Simulation summary

Q: What does WC give for InAl3Ga2PAs5 [Cm]?
A: The formation energy is -0.38 eV per atom.

Task: estimate the DFT (PBEsol) result for CoB2O4 [C2/c] (remark: not the ground state).
Answer: formation energy -1.96 eV per atom

Task: estimate the DFT (PBEsol) result for Sc4CoSb [C2/c].
Answer: formation energy -0.53 eV per atom

Q: What does PET-MAD-S 1.6 (machine-learned potential) give for Cu3Sn intermetallic [P6_3/mmc]?
A: The formation energy is 0.03 eV per atom.
In the lab, Cu3Sn (ε) shows a formation enthalpy of -31 kJ/mol (298 K).

Task: estimate the optB88-vdW result for Cu2HfSe2S [P21/m] (remark: doubtful: it includes the strain energy of another functional's geometry).
Answer: formation energy -0.82 eV per atom

Q: What does DFT (PBEsol) give for scandium titanium ruthenium silicide (Sc2TiRu3Si3) [Amm2]?
A: The formation energy is -0.94 eV per atom.

Q: What does PET-OMat-S (machine-learned potential) give for CsScGeBr6 [P312]?
A: The formation energy is -1.55 eV per atom.

Task: estimate the DFT (LDA) result for ordered Mg0.2Zn0.8Se [I-4] (remark: doubtful: it includes the strain energy of another functional's geometry).
Answer: formation energy -0.76 eV per atom

Task: estimate the DFT (r2SCAN) result for La3V2N6 [I4/mmm].
Answer: formation energy -1.53 eV per atom

Q: What does MACE-MPA-0 (machine-learned potential) give for Na2H6PtO6 [P-3] (remark: doubtful: it includes the strain energy of another functional's geometry)?
A: The formation energy is -1.25 eV per atom.

Task: estimate the rev-vdW-DF2 result for Bi2Sb2S3Te3 [Pm].
Answer: formation energy -0.26 eV per atom

Task: estimate the r²SCAN+SOC result for GaGe2Sb [I-42d] (remark: doubtful: it includes the strain energy of another functional's geometry).
Answer: formation energy -0.01 eV per atom

Q: What does hybrid DFT (HSE06) give for hafnium titanium phosphide (Hf2Ti2P5) [C2/m] (remark: doubtful: it includes the strain energy of another functional's geometry)?
A: The formation energy is -1.08 eV per atom.

Q: What does DFT (r2SCAN) give for Sr2Au3Ga6 intermetallic [P-62m]?
A: The formation energy is -0.55 eV per atom.

Task: estimate the r²SCAN+SOC result for Ag4Cu intermetallic [I4/m] (remark: doubtful: it includes the strain energy of another functional's geometry).
Answer: formation energy 0.07 eV per atom

Task: estimate the PET-OMat-S+D3(BJ) (machine-learned potential) result for CdHg6SeTe6 [Imm2].
Answer: formation energy -0.14 eV per atom

Q: What does DFT (PBEsol) give for MoWP2O8F2 [P-1]?
A: The formation energy is -2.12 eV per atom.

Task: estimate the TM result for Hf3Se4Te2 [C2/m] (remark: doubtful: it includes the strain energy of another functional's geometry).
Answer: formation energy -1.19 eV per atom

Q: What does r²SCAN+rVV10 give for TiMo [Pmmn]?
A: The formation energy is -0.08 eV per atom.

Q: What does hybrid DFT (HSE06) give for Sr3EuMg4Bi8 intermetallic [Amm2]?
A: The formation energy is -0.70 eV per atom.

Q: What does DFT (r2SCAN) give for Hf5Bi4 intermetallic [I4/m]?
A: The formation energy is -0.21 eV per atom.

Q: What does r²SCAN+rVV10 give for Sc2Zr2Fe2Si3Ge [Cm]?
A: The formation energy is -0.72 eV per atom.

Q: What does hybrid DFT (HSE06) give for AgRh3Ni4Pt intermetallic [Cm] (remark: doubtful: the cell isn't fully relaxed)?
A: The formation energy is -0.05 eV per atom.

Task: estimate the DFT (LDA) result for cobalt platinum nickel silicide (CoPt2Ni2Si4) [P3m1] (remark: doubtful: it includes the strain energy of another functional's geometry).
Answer: formation energy -0.40 eV per atom

Task: estimate the DFT (PBEsol) result for potassium uranium bromide (K2UBr6) [Fm-3m].
Answer: formation energy -1.60 eV per atom

Q: What does SG4 give for In2GaTeSe2 [Cm] (remark: doubtful: it includes the strain energy of another functional's geometry)?
A: The formation energy is -0.38 eV per atom.

Task: estimate the PET-OMat-S (machine-learned potential) result for SrMgGa intermetallic [Pnma].
Answer: formation energy -0.31 eV per atom

Q: What does PET-OMat-S+D3(BJ) (machine-learned potential) give for BaSeS [Cmcm]?
A: The formation energy is -1.45 eV per atom.

Task: estimate the SevenNet-0 (machine-learned potential) result for yttrium iridium oxide (Y3IrO7) [Cmcm].
Answer: formation energy -2.69 eV per atom

Task: estimate the PET-OMat-S+D3(BJ) (machine-learned potential) result for Cs3Cl2Br [P-3m1].
Answer: formation energy -2.16 eV per atom

Q: What does mBEEF give for praseodymium manganese germanide (PrMn2Ge2) [I4/mmm] (remark: doubtful: it includes the strain energy of another functional's geometry)?
A: The formation energy is -0.41 eV per atom.

Task: estimate the MACE-MPA-0 (machine-learned potential) result for barium zirconium ruthenium oxide (Ba4ZrRu3O12) [R-3m].
Answer: formation energy -2.30 eV per atom